Ag3Sn6As in R3m was studied in r2SCAN, where its theoretical density equals 6.53 g/cc, its decomposition energy ΔEd (compound minus competing phases) equals 189 meV atom⁻¹, its atomization energy per atom equals 2.93 eV/atom and its DOS at the Fermi level equals 0.40 per eV per atom.
CrRu3 in No. 194 was studied in r2SCAN, where its magnetic moment per atom equals 0.20 μ_B/atom.
Within r2SCAN, SrTiCu in No. 99 is found to have a theoretical density of 4.05 g/cc, a decomposition energy ΔEd (compound minus competing phases) of 99 meV atom⁻¹, an atomization energy per atom of 3.45 eV/atom and a DOS at the Fermi level of 0.70 per eV per atom.
Within r²SCAN+rVV10, cubic SrF2 in No. 225 is found to have a theoretical density of 4.36 g/cc, a decomposition energy ΔEd (compound minus competing phases) of -860 meV atom⁻¹ and an atomization energy per atom of 5.52 eV/atom. When SrF2 (Fm-3m) is measured, the density is 4.24 g/cm³ (theoretical full density) and the cohesive energy is 5.28 eV per atom (heats of formation).